Lu2Co (I4/mcm, #140) was studied in r²SCAN, where its maximum local magnetic moment equals 1.02 Bohr magnetons, its magnetic polarization J equals 0.00 T, its absolute spin polarisation at the Fermi level equals 0.0 % and its energy of the lowest non-ferromagnetic order relative to the ferromagnetic state equals -45 meV per magnetic atom.